Simulation summary

With r2SCAN, we obtain for ThAsH (space group P63/mmc) a mass density of 9.17 g/cc, an energy above the convex hull of competing phases of -169 meV atom⁻¹ and a cohesive energy (E$_{coh}$) of 5.01 eV atom⁻¹.